crystal; space group; system; method; remark; Q_int (equilibrium, Ti-rich, from the most stable site) [eV]; Q_int (equilibrium, Si-rich, from the most stable site) [eV]
TiSi2; No. 63; solute Zn atoms, rich limits from the elemental reference phases or the onset of spontaneous vacancy formation, neglecting secondary compound phases; DFT-r2SCAN; not checked against measurements; 5.85; 5.15